Hf₂Ta₃Nb₂C₇ (I4mm) / DFT-r2SCAN / formation energy: -0.8 eV/atom
Hf₄Zr₂C₃N₃ (Pmm2) / DFT-HSE06 / density of states within about 0.4 eV of the Fermi level: 0.208 states/eV per atom
KICl₂ (C2/c), neutral missing chlorine atom, 32 atoms per supercell / DFT-HSE06 (remark: doubtful) / calculated widest gap near the Fermi level: 1.984 eV
CsK3NiO4 (Cm) / PET-OMat-S (machine-learned potential) / shear modulus (Hill average): 8.41 GPa / Young's modulus (Hill average): 21.99 GPa / highest zone-centre vibration of the computed cell: 571.3 cm⁻¹ / energy of mixing from Cs4NiO4 and K4NiO4 in the C2/m structure: 10.83 meV/atom / Poisson's ratio (Hill average): 0.307 / longitudinal speed of sound in a polycrystal: 3.023 km/s